First-principles data

[r²SCAN] K3Mg2ZnF9 (P-3m1): distance to the next valence band = 0.00 eV